{"compound": "tetragonal SrAg6As2", "space_group": "P4/mmm, tetragonal", "system": "(001) surface", "method": "DFT (r2SCAN)", "COOH adsorption energy (r2SCAN) [eV]": -0.89, "HCOO adsorption energy (r2SCAN) [eV]": -1.94, "adsorption energy of COOH relative to that of HCOO at the r²SCAN level [eV]": 1.050}
{"compound": "monoclinic Rb4Fe16GeAsTe14", "space_group": "Cm, monoclinic", "system": "(001) surface, slab: large", "method": "DFT (r2SCAN)", "COOH adsorption energy (r2SCAN) [eV]": -0.65, "HCOO adsorption energy (r2SCAN) [eV]": -0.95, "adsorption energy of COOH relative to that of HCOO at the r²SCAN level [eV]": 0.3}
{"compound": "NiAu2Ga6", "space_group": "P-3m1", "system": "(0001) surface, slab: large", "method": "DFT (r2SCAN)", "COOH adsorption energy (r2SCAN) [eV]": -0.51, "HCOO adsorption energy (r2SCAN) [eV]": -1.59, "adsorption energy of COOH relative to that of HCOO at the r²SCAN level [eV]": 1.080}
{"compound": "tetragonal TlAg2Se2", "space_group": "I4/mmm, tetragonal", "system": "(114) surface, slab: large", "method": "DFT (r2SCAN)", "COOH adsorption energy (r2SCAN) [eV]": -0.15, "HCOO adsorption energy (r2SCAN) [eV]": -0.44, "adsorption energy of COOH relative to that of HCOO at the r²SCAN level [eV]": 0.29}
{"compound": "tetragonal Ag5Ga3Te8", "space_group": "P-4, tetragonal", "system": "(102) surface, slab: large", "method": "DFT (r2SCAN)", "COOH adsorption energy (r2SCAN) [eV]": -0.61}